DFT results

According to a collision-limit estimate on PBE0-D3(BJ), the gas-phase reaction Pt(PF3)3 → Pt(PF3)2 + PF3 (remark: not checked against measurements) has a log10 of an upper bound on the high-pressure rate constant in s⁻¹ (200 °C) of 3.0, a log10 of an upper bound on the high-pressure rate constant in s⁻¹ (300 °C) of 5.7 and a log10 of an upper bound on the high-pressure rate constant in s⁻¹ (400 °C) of 7.6.
At the r²SCAN+rVV10 level, the reaction S(g) → S(surface) on initially unpassivated aluminum (110) surface with sulfur adsorbed to an areal density of 6.7 atoms/nm² (0.90 nm² slab cell) (remark: this method missed its lab check; a rebuilt layer, which a real surface needn't reach) shows a mean reaction energy (from zero up to this coverage) of -5.17 eV.
According to r²SCAN on HSE06 geometries, carbon on the nitrogen site adjacent to carbon on the nitrogen site in β-Si$_{3}$N$_{4}$ (charge -1, spin 1/2, on the N site with 3 Si at a mean 1.73 Å and the N site with 3 Si at a mean 1.73 Å, about C3h symmetry, nucleus: Si with 4 N at 1.73 to 1.74 Å, 4.35 Å from the atom with the most spin, mean of 6 alike) (remark: this charge is never the stable one; the isotropic part lacks core polarization) has an isotropic ²⁹Si hyperfine coupling a of -1.30 MHz and an axial ²⁹Si hyperfine coupling b (A∥ = a + 2b) of -0.18 MHz.
At the DFT (r2SCAN) level, an O atom (bonded to 3 Ga and 1 Zn; 3.28 Å from the defect) at an O vacancy holding one H (charge +1; as H on metal; the missing O was bonded to 2 In and 1 Zn; nearest metals In at 2.1 Å, In at 2.1 Å, Zn at 2.3 Å, Ga at 2.9 Å and Zn at 3.1 Å) in InGaZnO$_{4}$ (amorphous) (remark: such values missed their lab check; a learned potential made the glass; the structure isn't a minimum in HSE06) shows a quadrupole coupling C_Q of ¹⁷O of 4.09 MHz and a field-gradient asymmetry η of 0.88.
According to harmonic transition-state theory on optB88-vdW//rev-vdW-DF2, the surface reaction TiNBr$_{3}$(ads) → TiBr$_{3}$(ads) + N(ads) on TiN(100) with mixed N/Ti termination (remark: the same calculation in rev-vdW-DF2 missed its lab check on barriers; the saddle has no imaginary mode on a rigid slab) has a log10 of the forward rate constant in s⁻¹ (200 °C) of -14.7, a log10 of the forward rate constant in s⁻¹ (300 °C) of -9.9, a log10 of the forward rate constant in s⁻¹ (400 °C) of -6.5 and a log10 of the backward rate constant in s⁻¹ (300 °C, per site at unit coverages) of 11.9.
According to rev-vdW-DF2//r²SCAN+rVV10, (cyclopentadienyl)tris(dimethylamido)hafnium adsorbed on a full inhibitor layer of hexanethiol (bound by HexSH → C6H13S* + ½ H2; 6.1 per nm²), less one molecule per cell, on clean Cu(111) (in-plane cell area 1.48 nm²) (remark: not checked against measurements) has a molecular adsorption energy (negative if bound) of -0.53 eV.
According to r²SCAN with half a core hole, the O atom (of those within 4 Å) whose 1s level changes most at an O vacancy (charge +2) in amorphous 5:1:3 indium-gallium-zinc oxide (remark: such values missed their lab check; a learned potential made the glass; some sites aren't minima in HSE06; some sites include a lasting rearrangement of the glass) has a shift of the centroid of the O K-edge absorption (relative to the same atom without the defect, mean over 16 sites) of -0.04 eV, a shift of the centroid of the O K-edge absorption (relative to the same atom without the defect, lowest of 16 sites) of -0.43 eV, a shift of the centroid of the O K-edge absorption (relative to the same atom without the defect, highest of 16 sites) of 0.42 eV, a scatter (1σ) of the shift of the centroid of the O K-edge absorption (over 16 sites) of 0.25 eV, a shift of the centroid of the O K-edge absorption (relative to the same atom without the defect, mean over the 3 sites where it's bonded to 2 In and 2 Zn) of 0.04 eV and a shift of the centroid of the O K-edge absorption (relative to the same atom without the defect, mean over the 4 sites where it's bonded to 3 In and 1 Zn) of -0.20 eV.
At the r²SCAN + Boltzmann transport (3- and 4-phonon scattering) level, zinc blende Ge$_{0.5}$Si$_{0.5}$ (ordered structure model) (remark: not checked against measurements; the real, disordered material conducts heat much less well) shows a lattice thermal conductivity at 300 K (isotopically pure) of 195 W/(m K).